- hydrogen interstitial (H_i) in a-In-Si-Zn-O with In:Si:Zn = 3:1:2, sample average: DD-PBE0 (remark: a learned potential made the glass; not checked against measurements) position of the (+1/-1) defect level below the bottom of the conduction band (energetically most favourable site for each charge, hydride centres only at -1) -0.30 eV
- O_i in a-In-Zn-O (In:Zn = 2:1), at a site where it rests at charge 0 as a peroxide ion, with O bonded to In at 2.16 Å, In at 2.36 Å, In at 2.43 Å, In at 2.57 Å, and O bonded to In at 2.20 Å, In at 2.31 Å: HSE (remark: a learned potential made the glass; not checked against measurements, and a related check on crystals missed; a single hole may be bound too weakly; one site in one model; includes a lasting rearrangement of the glass; a lower form of another sort isn't counted) acceptor level (−/0) below Ec 0.13 eV, acceptor ionization energy (−/0) 1.76 eV
- O-vacancy defect in an a-Ga-Sn-O film composition of Ga:Sn = 1:1 (atomic), site-averaged: r²SCAN (remark: a learned potential made the glass; not checked against measurements; the RPA puts such levels lower in energy; some of its traps are shallow in r2SCAN, and may ionise in a larger cell; at some sites another trap is over 1 eV lower) transition level (0/2+) below Ec -0.23 eV, depth of the ε(+2/0) transition level below the CBM, after any downhill hop at each charge -0.34 eV, +2/0 transition level below the conduction band, with both charges kept at one site 0.00 eV
- O-site Cl in amorphous In-Ga mixed oxide ([In]:[Ga] = 1:2), site-averaged: DD-PBE0 (remark: a learned potential made the glass; not checked against measurements; some of its traps are shallow in r2SCAN, and may ionise in a larger cell) transition level (−/+) below Ec -0.16 eV
- an O vacancy in amorphous In-Zn oxide (In:Zn = 1:2), mean over sites: DD-PBE0 (remark: a learned potential made the glass; not checked against measurements; leaves out sites that trap nothing, so probably too deep for the whole film; some of its traps are shallow in r2SCAN, and may ionise in a larger cell) transition level (0/2+) below Ec -0.01 eV
- F on O's site in amorphous Ga-Zn oxide (Ga:Zn = 5:1), at an O site originally bonded to Ga at 1.84 Å, Ga at 1.88 Å, Ga at 1.90 Å: HSE06 (relaxed in HSE06) (remark: a learned potential made the glass; not checked against measurements; one site in one model; includes a lasting rearrangement of the glass) transition level (−/+) below Ec -0.02 eV
- O-site F in amorphous Ga-Zn mixed oxide ([Ga]:[Zn] = 1:5), O site with d(O–Ga) = 1.87 Å and d(O–Zn) = 2.02, 2.03, 2.12 Å in the defect-free cell: HSE (remark: a learned potential made the glass; not checked against measurements; one site in one model; one of its charges may have a lower form; the ion has left its site, so it's more like an interstitial near a neutral vacancy; includes a lasting rearrangement of the glass) transition level (−/+) below Ec -0.64 eV
- nitrogen substituting for oxygen in amorphous InGaZnO₄ with a low density of 4.75 g/cm³, parent site O, CN = 3: Ga (1.84 Å), In (2.04 Å), In (2.11 Å): HSE06 (relaxed in HSE06) (remark: a learned potential made the glass; not checked against measurements, and a related check on crystals missed; one site in one model) donor ionization energy (0/+) 0.50 eV, transition level (−/+) above Ev 1.94 eV, donor level (0/+) above Ev 2.06 eV
- substitutional nitrogen impurity (N_O) in amorphous In-Ga-Zn-O of composition In:Ga:Zn = 5:1:3, at an O site with original bond lengths of 1.91 and 1.99 Å (Zn–O) and 2.25 Å (In–O): HSE (remark: a learned potential made the glass; not checked against measurements, and a related check on crystals missed; a single hole may be bound too weakly; one site in one model) donor ionization energy (0/+) -0.05 eV, donor level (0/+) above Ev 1.95 eV
- interstitial H in amorphous In-Si oxide (In:Si = 14:1), 152-atom sample no. 2: HISS (remark: a learned potential made the glass; not checked against measurements) position of the (+1/-1) defect level below the bottom of the conduction band (energetically most favourable site for each charge, hydride centres only at -1) -0.96 eV, (+1/-1) charge transition level below the conduction band minimum, between the most stable site of each charge state -0.50 eV
- O-site F in amorphous Ga-Zn mixed oxide ([Ga]:[Zn] = 1:1), at an O position whose bonds measured 1.85 and 1.89 Å to Ga and 2.12 and 2.25 Å to Zn before the defect was created: HSE (remark: a learned potential made the glass; not checked against measurements; one site in one model) transition level (−/+) below Ec -0.21 eV
- substitutional fluorine impurity (F_O) in amorphous In-Ga-Zn-O of composition In:Ga:Zn = 1:2:1, local environment of the original O: Ga–O 1.95 and 1.98 Å, Zn–O 2.03 Å, In–O 2.16 Å: DD-PBE0 (remark: a learned potential made the glass; not checked against measurements; one site in one model; one of its charges may have a lower form; the ion has left its site, so it's more like an interstitial near a neutral vacancy) transition level (−/+) below Ec -0.41 eV
- V_O filled by one H in amorphous Sn-Zn-O, Sn:Zn = 2:1, site-averaged: HSE (remark: a learned potential made the glass; not checked against measurements; the RPA puts such levels lower in energy; some of its traps are shallow in r2SCAN, and may ionise in a larger cell; at some sites another trap is over 1 eV lower) transition level (−/+) below Ec -0.79 eV, depth of the ε(+1/-1) transition level below the CBM, after any downhill hop at each charge -1.01 eV
- interstitial O in amorphous In-Ga-Zn oxide (In:Ga:Zn = 1:4:1), at a site where it rests at charge 0 as a peroxide ion, with O bonded to Ga at 1.92 Å, Ga at 1.95 Å, and O bonded to Ga at 2.03 Å, Zn at 2.06 Å: HSE (remark: a learned potential made the glass; not checked against measurements, and a related check on crystals missed; the RPA puts such levels lower in energy; one site in one model; includes a lasting rearrangement of the glass) transition level (2−/0) below Ec 1.20 eV
- α-SnO (P4/nmm), Nb on Sn's site: HSE (remark: an unsure finite-size correction; less sure for a partly filled d or f shell; a charge may not be stable; this method missed its lab check) double donor level (+/2+) below Ec 0.11 eV
- Cl on O's site in amorphous Ga-Zn oxide (Ga:Zn = 1:2), at an O site originally bonded to Ga at 1.85 Å, Zn at 2.01 Å, Zn at 2.01 Å, Zn at 2.10 Å: HSE06 (relaxed in HSE06) (remark: a learned potential made the glass; not checked against measurements; one site in one model; one of its charges may have a lower form; may include the glass's own relaxation; the ion has left its site, so it's more like an interstitial near a neutral vacancy; includes a lasting rearrangement of the glass) transition level (−/+) below Ec -0.05 eV